First-principles data

* amorphous 2:2:1 indium-gallium-zinc oxide, O atom (bonded to 2 In and 2 Ga; 2.41 Å from the defect) at interstitial H (charge -1; as H on metal; nearest metals In at 2.0 Å, Ga at 2.1 Å, In at 2.2 Å, Ga at 2.6 Å and Ga at 3.0 Å): LAK on r2SCAN geometries (remark: such values missed their lab check; a learned potential made the glass; usually not the lowest form at this charge) ¹⁷O QCC (C_Q) 2.60 MHz
* pre-reactive complex in the gas-phase reaction of TiF4 with HN(CH3)2 forming Ti(N(CH3)2)F3 and HF, total electron spin 0: ωB97X-D3(BJ) titanium–fluorine distance for the bond that the reaction cleaves 1.77 Å, bond order (Mayer) of the Ti–F bond broken on going from reactants to products 0.91, hydrogen–nitrogen distance for the bond that the reaction cleaves 1.02 Å, bond order (Mayer) of the H–N bond broken on going from reactants to products 0.95, Ti-N bond distance (bond that forms during the reaction) 2.29 Å, Mayer bond order for the titanium–nitrogen bond established in the course of the reaction 0.40
* 3C-SiC (F-43m), vacancy of C next to a vacancy of C, 3C polytype, charge +1, spin 1/2, about Cs symmetry, nucleus: Si with 4 C at 1.88 to 1.89 Å, 3.05 Å from the atom with the most spin, mean of 2 alike: PBEsol on HSE06 geometries (remark: the isotropic part lacks core polarization) A_iso(²⁹Si) -13.2 MHz, axial spin-dipolar term b of the ²⁹Si A-tensor (A∥ = a_iso + 2b) -1.98 MHz
* free-standing (010) slab of monoclinic (P21/c) HfO2 with 6 cation layers, HF adsorbed on both faces, 1 per 26 Å² on each: HSE06 on r2SCAN+rVV10 geometries (remark: not checked against measurements) surface energy σ (mean of both faces, relative to the crystal and free HF at 0 K) 0.34 J/m2, total energy referenced to the bulk monoclinic (P21/c) crystal and isolated HF molecules at T = 0 K 93.9 meV per cation, mean HF uptake energy per molecule, relative to the adsorbate-free film (negative if downhill) -1.790 eV
* 5-layer stack of WSe2 in AbA CaC BcB CaC AcA stacking, stacking written from the bottom layer up, anion sites capitalized: rev-vdW-DF2 (remark: not checked against measurements) energy of the valence band top measured from the vacuum level above -5.101 eV, conduction band edge with respect to the vacuum level above the slab -4.047 eV
* F2 adsorbed on clean cubic TaN(100) (distorted), coverage 0.65 per nm², reacted: split into 2 × F (on Ta), 1 F-F bond opened: r2SCAN+rVV10 (remark: the thin slab distorts; the surface is metastable, as it has a lower form) shortest F_ads–Ta_surf bond distance 1.90 Å
* silicon (100)-(2×1) with a single chlorine on each dimer atom, etch step (*Si)2(*SiCl)SiCl → the surface without it + SiCl2(g) (SiCl2 leaving, with its neighbour's Cl), simulation cell with a 1.18 nm² cross-section parallel to the surface: r2SCAN+rVV10 (remark: for the first to leave a perfect terrace; other bonds change too) ΔZPE of reaction with the products at infinite separation -0.12 eV
* first intermediate in the aqueous cleavage of the Si-O bond of SiF3-OSi(OH)3 (a cluster model of SiO2) by HF with HCl, 3 further explicit waters, etchant at 1 mol/L, its parts already together, associative path; at this point: adduct: ωB97M-V/SMD//B3LYP-D4 Si–O(leaving group) Wiberg bond index 0.68, IAO partial charge of the central Si 2.06 e, charge of the departing O atom in the intrinsic atomic orbital basis -1.03 e
* (In, F) co-doped rutile TiO2 with 2 In replacing Ti and 2 F replacing O in 8 formula units, lowest arrangement found, stress-free, space group Amm2, the ideal rutile cell's axes a ≤ b: PBEsol (remark: not checked against measurements; undoped rutile TiO2 comes out much too soft; includes local shifts around the defects) site-averaged Ti polar displacement δ_a 0.053 Å, average Ti polar off-centering along b 0.053 Å, average c-axis polar displacement of titanium atoms 0.000 Å, polarization P from ionic displacements and formal charges 7.9 μC/cm²
* alpha-quartz silica, vacancy–Hf defect pair (V_O–Hf_Si), total magnetic moment 1 μB for q = +1 and 0 μB for q = 0: r2SCAN (remark: one charge is never the lowest (negative U); such values missed their lab check) structural relaxation energy of the q = +1 state from the atomic positions of the q = 0 state 1.35 eV, HR factor, q = +1, starting at the q = 0 geometry 33, effective phonon energy ħΩ in charge state +1, along the +1/0 configuration coordinate 34 meV, structural relaxation energy of the q = 0 state from the atomic positions of the q = +1 state 1.54 eV, HR factor, q = 0, starting at the q = +1 geometry 31, effective phonon energy ħΩ in charge state 0, along the +1/0 configuration coordinate 43 meV
* Co(0001) (clean surface), ordered monolayer of the carboxylic acid C5H10O2 (R-COOH → RCOO* + ½ H2, R = butyl), 3.81 molecules per square nanometre, with 1 in the computational cell: r2SCAN+rVV10 on rev-vdW-DF2 geometries (remark: not checked against measurements) ΔE_rxn per molecule (vs uncoated surface + gas, negative if favourable) -1.37 eV, surface work function prior to functionalisation 5.12 eV
* orthorhombic Si2N2O (disilicon dinitride oxide) (#36), H–vacancy defect pair (H_i–V_O), charge -2, C1 symmetry, local vibrational mode: the only one, mainly a stretch of Si-H: r2SCAN harmonic frequency shift on replacing the defect's hydrogen with deuterium -515.9 1/cm, harmonic H/D frequency ratio with the defect's H replaced by D 1.395, Δω_harm (²⁸Si→³⁰Si, one Si at 1.56 Å from defect H) -1.3 1/cm
* Si–O bond rupture in Si(OH)2F-OH on reaction with HF in aqueous medium, 3 additional explicit water molecules, 1 M etchant, associative mechanism: PBE0-D3(BJ)/SMD//B3LYP-D4 (remark: this method missed its lab check) ΔG of the reactant complex vs. separated reactants (25 °C) 9.1 kJ mol⁻¹, Gibbs free energy of the first transition state (Si-F bond formation and 2 H transfers) relative to the separated reactants at 25 °C 39.8 kJ mol⁻¹, ΔG of the first intermediate (adduct) vs. separated reactants at 25 °C 24.2 kJ mol⁻¹, Gibbs free energy of the second intermediate (adduct) relative to the separated reactants at 25 °C 16.2 kJ mol⁻¹, TS3 free energy vs. free reactants (Si-O bond rupture, 25 °C) 25.6 kJ mol⁻¹, product-complex free energy at 25 °C, referenced to the free reactants -3.1 kJ mol⁻¹
* dissociative electron capture by CuF yielding Cu⁻ + F in the gas phase: ωB97M-V//ωB97X-D3(BJ) (remark: not checked against measurements) thermodynamic threshold energy at 0 K 3.12 eV
* single gas-phase pair of neutral H and Bi atoms, most stable electronic state found within the spin-unrestricted approach: scalar-relativistic r2SCAN difference between the numbers of majority- and minority-spin electrons at 0.3 Å 2, difference between the numbers of majority- and minority-spin electrons at 0.35 Å 2, difference between the numbers of majority- and minority-spin electrons at 0.4 Å 2, difference between the numbers of majority- and minority-spin electrons at 0.45 Å 2, difference between the numbers of majority- and minority-spin electrons at 0.5 Å 2, difference between the numbers of majority- and minority-spin electrons at 0.6 Å 2
* bare (100) face of TiN, MoO2Cl2 adsorbed on a full inhibitor layer of pyridine (bound by pyridine → C5H4N* + ½ H2; 4.5 per nm²), less one molecule per cell,, at a gas pressure of 10 Pa, in a 1.78 nm² simulation cell: transition-state theory on r2SCAN+rVV10 (remark: not checked against measurements; the adsorbed precursor is ionized, so this holds only at about one per cell; with estimated vibrations) base-10 logarithm of the equilibrium fractional coverage of the intact adsorbate at 400 °C, without reactions -3.7